DFT results

Task: estimate the r2SCAN+rVV10 result for I/Ir(100) with 3.4 I atoms nm⁻² adsorbed on the originally clean surface (surface unit cell of 1.18 nm²) (remark: from a provisional projection).
Answer: mean I-Ir ICOHP (added I bonded to 4 Ir) -1.67 eV and mean I-Ir bond order ICOBI (added I bonded to 4 Ir) 0.27

Task: estimate the DFT (r2SCAN) result for gallium diffusion along the (10-11)[1-210] symmetric tilt grain boundary in hexagonal close-packed ruthenium (remark: this method missed its lab check).
Answer: segregation energy from its most stable site in bulk Ru (negative if bound) -0.59 eV

Task: estimate the r2SCAN+rVV10//rev-vdW-DF2 result for the reaction Co(CO)4* → Co(CO)3* + CO* on Si-terminated CoSi2(111) precovered with 5.4 I per nm² (1.12 nm² cell) (remark: the same calculation in rev-vdW-DF2 missed its lab check on clean surfaces' barriers; the barrier may be too high, as the path starts above the reactants' lowest state).
Answer: activation barrier from the adsorbed reactant 0.33 eV and energy of the transition state relative to the gas-phase reactant -1.18 eV

Task: estimate the hybrid DFT (HSE06) result for the Ga–H complex (Ga_{Hf}–H_{i}) in ordered Hf0.5Zr0.5O2 (Pc, #7) (polar orthorhombic phase, Hf and Zr in alternate (001) planes, charge -1, spin 1/2, about C1 symmetry, nucleus: O with 1 Ga at 1.87 Å, 1 Hf at 2.08 Å and 1 Zr at 2.13 Å, 1.87 Å from the atom with the most spin) (remark: this charge is never the stable one).
Answer: principal ¹⁷O hyperfine value (smallest in size) -48.8 MHz, principal ¹⁷O hyperfine value (middle in size) -48.9 MHz, principal ¹⁷O hyperfine value (largest in size) -75.4 MHz and core-polarization part of the isotropic ¹⁷O hyperfine coupling 6.47 MHz

Q: What does RPBE on r2SCAN geometries give for Mg diffusion via vacancies in Ni2Al3 (P-3m1, #164) (starting from Mg_Ni + V_Ni, lowest-energy pair with Mg moved to the Al site) (remark: the same calculation in r2SCAN missed its lab check; an upper bound)?
A: The activation energy of diffusion at a fixed vacancy concentration is 1.65 eV.

Q: What does DFT (r2SCAN) give for the 13 O atoms (those within 4 Å of the defect) at an O vacancy (charge +2; the missing O was bonded to 2 Ga and 1 Zn; nearest metals Zn at 1.7 Å, Ga at 2.2 Å, Ga at 2.6 Å, Ga at 3.1 Å and Zn at 3.1 Å) in amorphous gallium zinc oxide with an atomic Ga:Zn ratio of 2:1 (remark: not checked against measurements; a learned potential made the glass; includes a lasting rearrangement of the glass; without the cell's charged background, about 0.2 eV higher per unit of positive charge)?
A: The mean initial-state O 1s binding-energy shift (relative to the same atoms without the defect) is 0.01 eV.

Task: estimate the DFT (PBEsol) result for disorder due to antisite defects in Al2Ti (Cmmm, #65) (long-range order parameter S = -0.01 (S = 1 fully ordered, S = 0 fully random), ferromagnetic starting moments) (remark: relaxed without spin).
Answer: rough share of the projected density of states at the Fermi level (on Ti) 89 % and rough share of the projected density of states at the Fermi level (on Al) 11 %

Task: estimate the DFT (r2SCAN) result for an O atom (bonded to 3 Ga; 3.85 Å from the defect) at interstitial H (charge -1; as H on metal; nearest metals Ga at 1.7 Å, In at 2.1 Å, Ga at 2.5 Å, Ga at 3.1 Å and Ga at 3.4 Å) in amorphous indium gallium oxide with an atomic In:Ga ratio of 1:2 (remark: such values missed their lab check; a learned potential made the glass; usually not the lowest form at this charge).
Answer: quadrupole coupling C_Q of ¹⁷O 5.92 MHz and field-gradient asymmetry η 0.21

Q: What does DFT (PBEsol) give for the band of the Hf-N stretch of N bonded to two C and Hf (mixed with the rock of CH3 bonded to C; 3 modes per cell) at the reacting site after the step Si-H* + Hf(NEtMe)4 → Si-Hf(NEtMe)3* + HNEtMe on H-passivated Si(100)-2×1 surface made up of H–Si–Si–H dimers (1.2 nm² supercell) (remark: the product may have lower forms)?
A: The mean length of the stretching bonds is 2.006 Å.

Q: What does RPBE give for a threefold-coordinated N with a dangling bond (bonded to three Ga) near the HfO2/GaN(0001) interface (1.2 Å into the GaN from interface 2, the N face, (000-1), of GaN against HfO2, total charge 0, reaction: N• + H2 → N-H + H) (remark: one path at one site in one model; the released atom ends up bonded, not free; not checked against measurements)?
A: The energy of the initial state relative to the neutral dangling bond alone and H2 in the gas is 1.36 eV and the energy of the transition state relative to the neutral dangling bond alone and H2 in the gas is 1.58 eV.

Q: What does optB88-vdW//rev-vdW-DF2 give for the surface step MoCl5* + SiI3* → MoCl4* + SiClI3* at Si-terminated MoSi2(10-11) in its hexagonal phase (remark: this method puts whole depositions too far uphill; the surface itself rearranges; an adsorbate has partly split)?
A: The reaction energy (each species adsorbed separately) is 0.68 eV.

Q: What does HSE06 ΔSCF on r2SCAN+rVV10 geometries give for a C atom (in C2H6Al; bonded to 3 H and Al) of the adsorbed product of the step O-H* + AlMe3 → O-AlMe2* + CH4 on hydroxylated monoclinic HfO2(-111), with 2.3 terminal OH and 2.3 bridging OH per nm² (coverage 0.76 per nm²) (remark: not checked against measurements; the product may have lower forms)?
A: The core-level C 1s binding-energy shift (relative to C bonded to 3 H and Al in gaseous AlMe3) is -1.07 eV.

Q: What does HSE06//r2SCAN+rVV10 give for the previously adsorbate-free (110) face of rutile-structure GeO2 loaded with 3.7 HCl per square nanometer (surface unit cell of 1.07 nm²) (remark: sensitive to the slab's thickness)?
A: The shift of the vacuum level from the unmodified surface (against the potential deep in the slab) is -0.27 eV.

Task: estimate the DFT (r2SCAN) result for interstitial F near the interface of amorphous HfO2 on amorphous InGaZn4O7 (1.9 Å into the amorphous HfO2 from interface 1, bonded to 3 Hf at charge +1, bonded to 4 Hf at charge -1) (remark: one site in one model; the glass itself may hold the carrier; includes a wider rearrangement of the stack; involves a charge at which the stack's own anions bond to each other; the defect moves or rebonds away from this site; the same calculation in HSE06 missed its lab check).
Answer: transition level above valence band of amorphous InGaZn4O7 (+1/-1) 0.41 eV

Q: What does DFT (LDA) give for wurtzite GaN doped with 16.7% Sb on the cation sites (fully relaxed, one Ga40Sb8N48 SQS, lowest unconstrained polarization switching pathway found for 48 f.u.) (remark: not checked against measurements; may not be the barrier out of the starting state; the saddle is unconfirmed)?
A: The switching barrier is 65.2 meV per formula unit.

Q: What does RPBE on r2SCAN geometries give for substitutional Au on the Ru site in amorphous Ru72B28 (arithmetic mean over sites) (remark: the same calculation in r2SCAN missed its lab check; a learned potential made the glass; some hops end in hardly any well; some hops differ from the host atom's; sites were chosen for an easy hop of the host's atom)?
A: The activation energy of the vacancy hop relative to Ru's own (barrier difference less binding) is -0.72 eV.

Q: What does transition-state theory on r2SCAN+rVV10 give for the reaction In-O + H2 → In-H + H-O of one molecule with one In-O bond in glassy InGaZnO4 (for one 2.09 Å bond chosen for a low-energy transition state, attacked In bonded to 5 O, leaving O bonded to 1 Zn and 2 In at 93° and 132° to that bond) (remark: not checked against measurements; a learned potential made the glass; other bonds change too; the search is unsure in glasses with a metal; reducing the cations instead may be far more favourable; no tunnelling or back reaction)?
A: The log10 of the rate constant in s⁻¹ (once the molecule is beside the bond, 400 °C) is 11.1 and the log10 of the rate constant in s⁻¹ (once the molecule is beside the bond, 900 °C) is 11.6.

Task: estimate the B3LYP-D4/C-PCM result for the aqueous ScCl2(H2O)-OSc(OH)2(H2O) + HF + H3O⁺ reaction (Sc–O cleavage, Sc2O3 cluster model) (route starting with metal binding of the new group, in 1 M pre-associated etchant with 3 extra explicit solvent waters) (remark: this method missed its lab check; the metal has fewer neighbors than in many solids, so may react far more easily than its film; the metal may hold too few waters; ωB97M-V's barriers on metals are below measured ones; forms with a further bridge, which can be much lower, were left out).
Answer: Gibbs energy rise at 25 °C (between the two points that set ωB97M-V's barrier) 48.7 kJ/mol

Q: What does DFT (PBEsol) give for Hf hopping along the Cu/TiN coincidence interface (Cu(111) ∥ TiN(111), N-terminated) (commensurate 4:3 interface supercell, rotated 30°, TiN strained -2.4%/-2.4%) (remark: the same calculation in r2SCAN missed its lab check; an idealized interface)?
A: The energy of the substitutional Hf above the most stable state of Hf there is 0.00 eV, the energy of the pair of substitutional Hf and a vacancy on Cu sites above the most stable state of Hf there is 0.04 eV and the energy of the Hf interstitial or interstitialcy above the most stable state of Hf there is 2.61 eV.

Task: estimate the r2SCAN on r2SCAN+rVV10 geometries result for a Cl atom (in Cl4Ta; bonded to Ta, and to In of the surface; Cl-Ta 2.55 Å, Cl-surface In 2.51 Å) of reacted TaCl5 (split into Cl4Ta (on In and O) and Cl (on In)) on In2O3(111) (bixbyite, clean surface) (surface coverage 0.56 nm⁻²) (remark: other products may be lower).
Answer: Bader charge of Cl (ground state) -0.61 e, Bader charge of Cl (with the core hole, counting its charge) 0.04 e and adsorbate's gain of Bader electrons with the core hole (which overstates the charge transfer) 0.28

Q: What does r2SCAN ΔSCF on r2SCAN+rVV10 geometries give for a surface O atom (bonded to Zn, and to Sn of the adsorbate; 0.6 Å above the adsorbate-free surface's top heavy atom) beside the adsorbed product of the step O-H* + SnI4 → O-SnI3* + HI on hydroxylated wurtzite ZnO(0001), with 5.6 bridging OH per nm² (coverage 0.92 per nm²) (remark: its lab check passed, but had no case like this; the slab has an unscreened polarization field; the slab's own field lowers the top's lines by roughly 0.2 eV against the substrate's; the product may have lower forms)?
A: The core-level O 1s binding energy (from the vacuum level of the adsorbate-free surface, calibrated to one measured line) is 532.73 eV, the core-level O 1s binding-energy shift (relative to the substrate's own line) is -0.55 eV and the initial-state part of the O 1s shift (relative to the substrate's own line) is -0.31 eV.

Q: What does PBE0-D3(BJ)//ωB97X-D3(BJ) give for the gas-phase dissociation SbH2(OtBu) → SbH(OtBu) + H (remark: not checked against measurements)?
A: The bond dissociation energy at 0 K is 2.60 eV.

Task: estimate the transition-state theory on HSE06-D3(BJ)//r2SCAN+rVV10 with a ωB97M-V cluster correction result for the etch step (*O)SiF(CH3)2 + H2O(g) → *OH + SiF(CH3)2(OH)(g) (H2O breaking the last Si-O back bond) on α-cristobalite SiO2(101) at a single-silanol coverage of 4.9 groups/nm² (1.63 nm² supercell) (remark: r2SCAN+rVV10 missed its lab check on barriers).
Answer: log10 of the rate of crossing the barrier in s⁻¹ (from the gas at 1 Torr, per free site, 25 °C) -15.2, log10 of the rate of crossing the barrier in s⁻¹ (from the gas at 1 Torr, per free site, 250 °C) -8.0, log10 of the rate of crossing the barrier in s⁻¹ (from the gas at 1 Torr, per free site, 600 °C) -4.0, log10 of the rate constant of crossing the barrier in s⁻¹ (from the adsorbed state, 25 °C) -14.6, log10 of the rate constant of crossing the barrier in s⁻¹ (from the adsorbed state, 250 °C) -3.2 and log10 of the rate constant of crossing the barrier in s⁻¹ (from the adsorbed state, 600 °C) 2.8

Task: estimate the optB86b-vdW on r2SCAN geometries result for Au on Ni's site in NiSi2 (Fm-3m) (rich limits set by the pure elements or spontaneous vacancies, ignoring other compounds) (remark: not checked against measurements).
Answer: solution energy (Ni-rich, Au from bulk Au) 2.49 eV and solution energy (Si-rich, Au from bulk Au) 1.51 eV